[LDA] AsSb₃Se₃ (space group No. 160) (remark: doubtful): effective mass of electrons = 0.80 mₑ
[PBE] Hf₂MgO₅ (space group No. 63) (remark: doubtful): effective mass of electrons = 0.48 mₑ
[PBEsol] Al₂O₃ (space group No. 148), under uniaxial strain of +2% in the [0001] direction, other dimensions fixed: effective mass of electrons = 0.38 mₑ
[SCAN] AlN₃ScY (space group No. 12), at 6 gigapascals: effective mass of electrons = 0.32 mₑ
[LDA] Fe2Ga3Al3 (space group P2/m) (remark: doubtful: the gap is so narrow that the bands may be inverted): effective mass of electrons = 1.05 mₑ
[rSCAN] BaHfO₆PbZr (space group No. 47), uniaxial strain ∥ [010]: -1% (remark: doubtful): effective mass of electrons = 0.64 mₑ
[PBEsol] AlGaLi₂O₄ (space group No. 7): effective mass of electrons = 0.44 mₑ
[PBEsol] N₈Sn₅Zr (space group No. 216): effective mass of electrons = 0.13 mₑ
[LDA] HfS₄Sn (space group No. 164), at 1 gigapascals: effective mass of electrons = 0.41 mₑ
[PBE] Re₂SSe₃, two-dimensional crystal, strained +1.5% along both in-plane axes (remark: doubtful): effective mass of electrons = 0.96 mₑ
[PBEsol] Al₂LaO₆Y (space group No. 14), constrained to the YLuAl₂O₆ lattice: effective mass of electrons = 0.49 mₑ
[r2SCAN] BGaN₃Sc (space group No. 156): effective mass of electrons = 0.27 mₑ
[r2SCAN] Cu₂InO₄Sc (space group No. 10): effective mass of electrons = 0.64 mₑ
[GLLB-SC] β-Si3N4 (space group P63/m): effective mass of electrons = 0.42 mₑ [measured: Si3N4 (amorphous): electron mass 0.5 m_e (film, approximate value)]
[vdW-DF2] GeSi (space group No. 44), (010) plane strained biaxially by +1%: effective mass of electrons = 0.25 mₑ
[SCAN] Bi₂GeTe₄, two-dimensional crystal, uniaxial strain εxx = -1%, x ∥ shortest lattice vector: effective mass of electrons = 0.10 mₑ